Simulation summary

HSE06 predicts that a neutral Sb-on-As antisite (site 1 of 2) in As3 Sb2 Te1 Y6 (space group No. 2) (simulation box of 36 atoms) has a density of electronic states g(E) within roughly 0.4 eV on either side of the Fermi level of 0.177 states/eV per atom.